Mg$_{4}$SnSe$_{4}$Te (space group R3m) by PBE => m$_{e}$* 0.26 m0
AlInO$_{3}$ (space group R3c), +1.6% (0001) biaxial strain by PBEsol => m$_{e}$* 0.27 m0
KSrCO$_{3}$F (space group P$\bar{6}$m2), -2% (0001) biaxial strain by PBE => m$_{e}$* 0.61 m0
BeHg$_{2}$Cd$_{2}$Te$_{5}$ (space group R3m) by PBEsol+D3(BJ) => m$_{e}$* 0.05 m0
ZrSiC$_{2}$ (space group R3m) by PBEsol => m$_{e}$* 0.49 m0
Al$_{2}$PAs (space group P$\bar{4}$m2) by PBE => m$_{e}$* 0.30 m0
zinc-blende AlAs (space group F-43m), +4.5% shear strain between [001] and [110] by PBE => m$_{e}$* 0.32 m0 [lab value: unstrained AlAs (zinc blende, F-43m): electron mass = 0.71 m_e (density-of-states)]
PbSb2O6-type CaSb$_{2}$O$_{6}$ (space group P$\bar{3}$1m) by PBEsol => m$_{e}$* 0.39 m0
Ge$_{5}$SiN$_{8}$ (space group R$\bar{3}$m) by r2SCAN => m$_{e}$* 0.39 m0
Na$_{4}$ZrCO$_{6}$ (space group C2) by PBE => m$_{e}$* 0.59 m0
macedonite (PbTiO$_{3}$), +0.5% (001) biaxial strain by PBEsol (remark: doubtful: the result may have an error that comes from the set-up or the analysis) => m$_{e}$* 0.79 m0
Sn$_{3}$Ge$_{3}$N$_{8}$ (space group C2), [100] axis strained uniaxially by -0.5% by GLLB-SC => m$_{e}$* 0.16 m0
CaLa2S4 (space group I-42d) by vdW-DF2 => m$_{e}$* 0.60 m0
Ga2Al3P2As3 (space group R3m) by PBEsol => m$_{e}$* 0.33 m0
hexagonal CdS by LDA => m$_{e}$* 0.11 m0 [lab value: electron mass = 0.208 m_e (wurtzite)]
Zn$_{4}$S$_{3}$Se (space group Pm) by LDA => m$_{e}$* 0.16 m0